Crystal; Symmetry; Functional; Highest spin moment of any atom [Bohr magnetons]
Ag₅CrSi₂O₈; C2, monoclinic; r2SCAN; 2.900